When interstitial O next to a vacancy of Ti in Ti5Si3 (space group P63/mcm) (vacancy on the 6g Ti site) is calculated with r²SCAN (remark: not checked against measurements; a lower pair with a displaced host atom isn't counted), the formation energy relative to that of O's most stable site (extreme Ti-rich limit, where a native defect costs no energy) is 3.92 eV, the formation energy relative to that of O's most stable site (extreme Si-rich limit, where a native defect costs no energy) is 2.35 eV and the formation energy relative to that of O's most stable site (chemical potentials midway between their two extremes) is 3.13 eV.

When the V_{Al}–Oᵢ complex in Al₃Zr (space group Pm3̄m) is calculated with r²SCAN (remark: not checked against measurements; probably only metastable against splitting into two defects), the formation energy relative to that of O's most stable site (extreme Al-rich limit, where a native defect costs no energy) is 1.34 eV, the formation energy relative to that of O's most stable site (extreme Zr-rich limit, where a native defect costs no energy) is 0.51 eV and the formation energy relative to that of O's most stable site (chemical potentials midway between their two extremes) is 0.74 eV.

When the V_{Ru}–Oᵢ complex in RuAl (space group Pm3̄m) (in a hole beside the vacant site) is calculated with RPBE (remark: not checked against measurements; a lower pair with a displaced host atom isn't counted), the formation energy relative to that of O's most stable site (extreme Ru-rich limit, where a native defect costs no energy) is 0.99 eV, the formation energy relative to that of O's most stable site (extreme Al-rich limit, where a native defect costs no energy) is 0.00 eV and the formation energy relative to that of O's most stable site (chemical potentials midway between their two extremes) is 0.47 eV.